Simulation summary

monoclinic As2Se3 in P21/c, Sc on As's site, on the 4e site with 3 Se neighbours at a mean 2.42 Å; HSE06; closest scandium–selenium distance, charge state +2 2.59 angstrom; scandium displacement from the lattice site in the +2 charge state 1.19 angstrom; closest scandium–selenium distance, charge state 0 2.55 angstrom; scandium displacement from the lattice site in the 0 charge state 0.50 angstrom; closest scandium–selenium distance, charge state -1 2.62 angstrom; scandium displacement from the lattice site in the -1 charge state 0.64 angstrom